{"formula": "BaMgAu", "sg": "P4/nmm, tetragonal", "xc": "DFT-PBEsol", "heat of formation [eV atom⁻¹]": -0.54}
{"formula": "BaScAgSe3", "sg": "Cmcm, orthorhombic", "xc": "DFT-PBEsol", "heat of formation [eV atom⁻¹]": -1.46}
{"formula": "Y6SnGeC2", "sg": "Fm-3m, cubic", "xc": "DFT-PBEsol", "heat of formation [eV atom⁻¹]": -0.67}
{"formula": "Ir4Mg3In5", "sg": "P-43m, cubic", "xc": "OFR2", "heat of formation [eV atom⁻¹]": -0.26}
{"formula": "Tl2PbCl6", "sg": "P-3m1, trigonal", "xc": "optB86b-vdW", "remark": "doubtful: it relaxed to a cell whose proportions differ from the given one's by over 8%", "heat of formation [eV atom⁻¹]": -1.01}
{"formula": "Au2CdGeTe4", "sg": "I-42m, tetragonal", "xc": "DFT-HSE06", "heat of formation [eV atom⁻¹]": -0.20}
{"formula": "Cd2HgZnS4", "sg": "Pmm2", "xc": "DFT-HSE06", "heat of formation [eV atom⁻¹]": -0.69}
{"formula": "BeZn3Se3Te", "sg": "P3m1, trigonal", "xc": "PET-MAD-S 1.6 (machine-learned potential)", "heat of formation [eV atom⁻¹]": -0.75}
{"formula": "Sr2NiP", "sg": "Amm2", "xc": "DFT-PBEsol", "heat of formation [eV atom⁻¹]": -0.62}
{"formula": "YAuSe2", "sg": "R-3m, rhombohedral", "xc": "LAK", "heat of formation [eV atom⁻¹]": -1.38}
{"formula": "LaAu2Pt3", "sg": "Cmmm, orthorhombic", "xc": "DFT-HSE06", "heat of formation [eV atom⁻¹]": -0.72}
{"formula": "TaRh2Cu", "sg": "Fm-3m, cubic", "xc": "DFT (LDA)", "heat of formation [eV atom⁻¹]": -0.46}